Computed values

Q: What does PET-OMat-S (machine-learned potential) give for a neutral Cu-on-Al antisite in chalcopyrite CuAlS2 (I-42d) (32-atom cell, from the pure elements)?
A: The formation energy E_f is 2.35 eV.

Task: estimate the DFT-PBEsol result for neutral V_Ni in trigonal In₃Ni₂ (P-3m1) (30-atom cell, Ni-rich growth conditions) (remark: doubtful).
Answer: formation energy E_f 0.67 eV

Q: What does PET-MAD-S 1.6 (machine-learned potential) give for neutral C_N (site 2 of 2) in orthorhombic TiHf₂CN₂ (Imm2) (relative to the pure elements, supercell of 30 atoms)?
A: The formation energy E_f is 1.57 eV.

Task: estimate the DFT-PBEsol result for neutral V_O (site 2 of 4) in monoclinic ordered Sn₀.₅Si₀.₅O₂ (Pc) (relative to the pure elements, supercell of 24 atoms).
Answer: formation energy E_f 4.92 eV

Task: estimate the DFT-PBEsol result for neutral Sᵢ in trigonal K₂Sb₂HfS₆ (P-3) (relative to the pure elements, supercell of 33 atoms).
Answer: formation energy E_f 0.72 eV

Task: estimate the rev-vdW-DF2 result for neutral Se_Pb (next to 1 S and 5 Se) in tetragonal ordered PbS₀.₅Se₀.₅ (P4/nmm) (relative to the pure elements, supercell of 32 atoms).
Answer: formation energy E_f 2.24 eV

Task: estimate the DFT-PBEsol result for neutral V_Mo in hexagonal ordered W₀.₅Mo₀.₅N (P6₃/mmc) (relative to the pure elements, supercell of 32 atoms).
Answer: formation energy E_f 0.71 eV

Q: What does MACE-MPA-0 (machine-learned potential) give for a neutral N vacancy in MgHg2N2 (P-3m1) (35-atom cell, from the pure elements)?
A: The formation energy E_f is -2.65 eV.

Q: What does DFT-PBEsol give for neutral Tiᵢ in orthorhombic TiP₂S₆ (Fdd2) (relative to the pure elements, supercell of 36 atoms)?
A: The formation energy E_f is -0.62 eV.

Task: estimate the DFT-PBEsol result for a neutral Si-on-Ge antisite (site 3 of 6) in Ge3Si (P3m1) (32-atom cell, Si-rich).
Answer: formation energy E_f 0.04 eV

Task: estimate the PBE+D3(BJ) result for a neutral Se vacancy (site 1 of 5) in Hf3SSe5 (Cm) (27-atom cell, from the pure elements).
Answer: formation energy E_f 3.47 eV

Task: estimate the DFT-PBEsol result for neutral V_N (site 1 of 4) in monoclinic Ti₂ZrN₃ (P2/m) (relative to the pure elements, supercell of 24 atoms).
Answer: formation energy E_f 3.09 eV

Q: What does DFT (LDA) give for neutral V_Se in a sheet of CdSbSe₃ (relative to the pure elements, supercell of 30 atoms) (remark: doubtful)?
A: The formation energy E_f is -0.18 eV.

Task: estimate the PET-MAD-S 1.6 (machine-learned potential) result for neutral V_Au in cubic BeAu (P2₁3) (32-atom cell, Be-rich growth conditions).
Answer: formation energy E_f 1.33 eV

Q: What does AM05 give for neutral Teᵢ in tetragonal ZrSiTe (P4/nmm) (relative to the pure elements, supercell of 24 atoms) (remark: doubtful: it includes the strain energy of another functional's geometry)?
A: The formation energy E_f is 4.23 eV.

Task: estimate the DFT-r2SCAN result for neutral V_Ge (9-fold site) in tetragonal HfSc₂SrGe₂ (I4mm) (relative to the pure elements, supercell of 30 atoms) (remark: doubtful: it includes the strain energy of another functional's geometry).
Answer: formation energy E_f 2.76 eV

Q: What does SevenNet-0 (machine-learned potential) give for neutral Ge_Zr (site 2 of 2) in tetragonal Zr₂GeSiO₈ (I-4) (relative to the pure elements, supercell of 24 atoms)?
A: The formation energy E_f is 7.87 eV.

Q: What does DFT-PBEsol give for neutral V_In in trigonal InPtSc (P31m) (relative to the pure elements, supercell of 27 atoms)?
A: The formation energy E_f is 2.30 eV.

Q: What does PW91 give for neutral V_Y in monoclinic Sc₂YN₃ (P2/m) (relative to the pure elements, supercell of 24 atoms) (remark: doubtful: it includes the strain energy of another functional's geometry)?
A: The formation energy E_f is 8.81 eV.

Q: What does PBE+D3(BJ) give for neutral V_S (site 5 of 5) in trigonal Mo₂W₂S₅Se₃ (P3m1) (relative to the pure elements, supercell of 36 atoms)?
A: The formation energy E_f is 3.59 eV.

Task: estimate the r2SCAN+rVV10 result for neutral V_Sc (site 1 of 2) in monoclinic ordered Sc₀.₈Al₀.₂N (C2/m) (relative to the pure elements, supercell of 30 atoms) (remark: doubtful: it includes the strain energy of another functional's geometry).
Answer: formation energy E_f 9.95 eV

Task: estimate the DFT-r2SCAN result for neutral Fᵢ in tetragonal ZnCdMg₂O₄ (P4/mmm) (relative to the pure elements, supercell of 32 atoms).
Answer: formation energy E_f -0.22 eV

Q: What does MACE-MPA-0 (machine-learned potential) give for neutral Sb_Ge in rhombohedral GeBiSbS₄ (R3m) (relative to the pure elements, supercell of 28 atoms) (remark: doubtful: it includes the strain energy of another functional's geometry)?
A: The formation energy E_f is 0.07 eV.

Task: estimate the DFT-r2SCAN result for neutral Cu_Ni in monoclinic Al₃Cu₂Ni (P2/m) (relative to the pure elements, supercell of 24 atoms) (remark: doubtful: it includes the strain energy of another functional's geometry).
Answer: formation energy E_f 1.10 eV